DFT results

## In2O3 with an amorphous structure, O atom (bonded to 4 In; 2.78 Å from the defect) at an O vacancy holding one H (charge +1; as H on metal; the missing O was bonded to 4 In; nearest metals In at 2.2 Å, In at 2.3 Å, In at 2.3 Å, In at 2.6 Å and In at 3.9 Å)
r2SCAN results
remark: such values missed their lab check; a learned potential made the glass; the sign means little, as η is near 1
oxygen-17 quadrupolar coupling C_Q: 1.87 MHz
quadrupole asymmetry parameter η: 0.92

## amorphous In-Ga-Zn oxide (In:Ga:Zn = 5:1:3), O atom (bonded to 1 In and 3 Zn; to 1 In and 2 Zn without the defect; 2.19 Å from the defect) at an O vacancy (charge +2; the missing O was bonded to 2 In and 2 Zn; nearest metals In at 2.1 Å, Zn at 2.4 Å, In at 2.6 Å, Zn at 2.8 Å and Zn at 2.8 Å)
r2SCAN results
remark: such values missed their lab check; a learned potential made the glass; includes a lasting rearrangement of the glass
oxygen-17 quadrupolar coupling C_Q: -0.84 MHz
quadrupole asymmetry parameter η: 0.19

## amorphous indium gallium oxide with an atomic In:Ga ratio of 3:1, O atom (bonded to 4 In; 3.18 Å from the defect) at an O vacancy holding one H (charge +1; as H on metal; the missing O was bonded to 3 In; nearest metals In at 2.2 Å, In at 2.5 Å, In at 2.6 Å, In at 2.8 Å and Ga at 3.0 Å)
LAK on r2SCAN geometries results
remark: such values missed their lab check; a learned potential made the glass
oxygen-17 quadrupolar coupling C_Q: 3.78 MHz

## amorphous oxide with a metal composition of In:Ga:Zn = 1:3:6, O atom (neighbours Ga at 1.88 Å (which has 4 O), Zn at 1.97 Å (4 O), Zn at 2.04 Å (3 O), In at 2.13 Å (5 O); 2.62 Å from the defect) at an O vacancy holding one H (charge +1; as H on metal; the missing O was bonded to 1 Ga and 3 Zn; nearest metals Zn at 1.8 Å, Zn at 1.8 Å, Zn at 2.7 Å, Zn at 2.9 Å and Ga at 2.9 Å)
LAK on r2SCAN geometries results
remark: such values missed their lab check; a learned potential made the glass; includes a lasting rearrangement of the glass
oxygen-17 quadrupolar coupling C_Q: 1.93 MHz
quadrupole asymmetry parameter η: 0.56

## amorphous InGaZnO4 generated with a cooling rate of 270 K/ps, O atom (bonded to 2 In, 1 Ga and 1 Zn; 3.29 Å from the defect) at an O vacancy with one H 2.3 Å away (charge -1; as H on metal; the missing O was bonded to 2 In and 2 Zn; the metals nearest to the vacant site are Zn at 1.6 Å, In at 1.8 Å, Zn at 1.9 Å, In at 2.3 Å and Ga at 3.4 Å)
LAK on r2SCAN geometries results
remark: such values missed their lab check; a learned potential made the glass; it may ionize in a larger cell; metals trap two of the electrons, and in HSE06 such forms are almost never as stable as charge +1
oxygen-17 quadrupolar coupling C_Q: -2.06 MHz

## amorphous indium gallium oxide with an atomic In:Ga ratio of 1:5, O atom (bonded to 1 In and 3 Ga at 1.88 to 2.21 Å), no defects, quench #6
r2SCAN with semicore states results
remark: such values missed their lab check; a learned potential made the glass
oxygen-17 quadrupolar coupling C_Q: -2.36 MHz

## amorphous In-Zn oxide (In:Zn = 1:2), O atom (bonded to 3 In and 2 Zn; 2.69 Å from the defect) at an O vacancy holding one H (charge +1; as H on metal; the missing O was bonded to 2 In and 2 Zn; nearest metals Zn at 1.9 Å, In at 2.0 Å, Zn at 2.3 Å, In at 2.4 Å and Zn at 3.3 Å)
HSE06 on r2SCAN geometries results
remark: such values missed their lab check; a learned potential made the glass
oxygen-17 quadrupolar coupling C_Q: 2.15 MHz

## amorphous In-Zn oxide (In:Zn = 5:1), O atom (bonded to 3 In; to 4 In without the defect; 3.64 Å from the defect) at interstitial H (charge +1; as a hydroxyl; nearest metals Zn at 2.3 Å, In at 2.4 Å, In at 2.4 Å, In at 2.6 Å and In at 3.7 Å)
HSE06 on r2SCAN geometries results
remark: such values missed their lab check; a learned potential made the glass
oxygen-17 quadrupolar coupling C_Q: 5.63 MHz

## amorphous oxide with a metal composition of In:Ga:Zn = 2:3:1, O atom (bonded to 3 Ga; 2.48 Å from the defect) at an O vacancy holding one H (charge -1; as H on metal; the missing O was bonded to 2 In and 2 Ga; nearest metals In at 1.6 Å, In at 2.1 Å, Ga at 2.2 Å, Ga at 2.3 Å and Zn at 3.4 Å)
LAK on r2SCAN geometries results
remark: such values missed their lab check; a learned potential made the glass; metals trap two of the electrons, and in HSE06 such forms are almost never as stable as charge +1
oxygen-17 quadrupolar coupling C_Q: 4.38 MHz

## amorphous indium gallium oxide with an atomic In:Ga ratio of 1:2, O atom (bonded to 1 In and 2 Ga at 1.82 to 2.07 Å), no defects, quench #8
LAK on r2SCAN geometries results
remark: such values missed their lab check; a learned potential made the glass
oxygen-17 quadrupolar coupling C_Q: 5.12 MHz

## amorphous indium gallium oxide with an atomic In:Ga ratio of 1:1, O atom (bonded to 2 In and 1 Ga at 1.82 to 2.12 Å), no defects, quench #7
LAK on r2SCAN geometries results
remark: such values missed their lab check; a learned potential made the glass
oxygen-17 quadrupolar coupling C_Q: 4.49 MHz

## amorphous indium zinc oxide with an atomic In:Zn ratio of 1:1, O atom (bonded to 1 In and 2 Zn; 3.27 Å from the defect) at an O vacancy holding one H (charge +1; as H on metal; the missing O was bonded to 1 In and 2 Zn; nearest metals Zn at 1.8 Å, Zn at 1.9 Å, In at 2.4 Å, In at 3.4 Å and Zn at 3.5 Å)
LAK on r2SCAN geometries results
remark: such values missed their lab check; a learned potential made the glass
oxygen-17 quadrupolar coupling C_Q: 3.91 MHz

## amorphous gallium zinc oxide with an atomic Ga:Zn ratio of 1:1, O atom (bonded to 1 Ga and 2 Zn; to 1 Ga and 3 Zn without the defect; 3.33 Å from the defect) at interstitial H (charge -1; as a hydroxyl; nearest metals Zn at 2.5 Å, Ga at 2.6 Å, Ga at 2.6 Å, Zn at 2.7 Å and Zn at 2.9 Å)
LAK on r2SCAN geometries results
remark: such values missed their lab check; a learned potential made the glass; metals trap two of the electrons
oxygen-17 quadrupolar coupling C_Q: 4.26 MHz

## amorphous indium zinc oxide with an atomic In:Zn ratio of 1:3, O atom (neighbours Zn at 1.81 Å (which has 3 O), Zn at 1.88 Å (4 O), Zn at 2.06 Å (4 O), Zn at 2.07 Å (4 O); 2.76 Å from the defect) at an O vacancy (charge +2; the missing O was bonded to 1 In and 3 Zn; nearest metals Zn at 2.4 Å, In at 2.4 Å, Zn at 2.5 Å, Zn at 2.7 Å and Zn at 2.9 Å)
HSE06 on r2SCAN geometries results
remark: such values missed their lab check; a learned potential made the glass
oxygen-17 quadrupolar coupling C_Q: 3.97 MHz
quadrupole asymmetry parameter η: 0.55

## amorphous oxide with a metal composition of In:Ga:Zn = 3:2:1, O atom (bonded to 3 In; 3.50 Å from the defect) at interstitial H (charge -1; as H on metal; nearest metals In at 1.8 Å, In at 1.9 Å, In at 2.7 Å, In at 3.0 Å and Zn at 3.2 Å)
r2SCAN results
remark: such values missed their lab check; a learned potential made the glass; usually not the lowest form at this charge
oxygen-17 quadrupolar coupling C_Q: 2.69 MHz
quadrupole asymmetry parameter η: 0.50

## amorphous oxide with a metal composition of In:Ga:Zn = 1:4:1, O atom (neighbours Ga at 1.90 Å (which has 4 O), Zn at 1.99 Å (5 O), Ga at 2.00 Å (3 O); 2.53 Å from the defect) at an O vacancy (charge 0; the missing O was bonded to 3 Ga; nearest metals Ga at 2.2 Å, Ga at 2.3 Å, Ga at 2.3 Å, Zn at 2.8 Å and Ga at 3.1 Å)
LAK on r2SCAN geometries results
remark: such values missed their lab check; a learned potential made the glass; includes a lasting rearrangement of the glass
oxygen-17 quadrupolar coupling C_Q: -5.71 MHz
quadrupole asymmetry parameter η: 0.65